* orthorhombic LaNb3O9 in P2_12_12_1, #19: HSE06 calculated band gap 3.66 eV [experiment: LaNb3O9 (perovskite): band gap 3.22 eV]
* tetragonal Li2Ag3Zn2AlF12 in I4_1/a, #88: r2SCAN calculated band gap 2.28 eV